{"compound": "RuIr3", "space_group": "Pm-3m", "method": "r2SCAN+SOC", "formation energy per atom [eV/atom]": -0.04}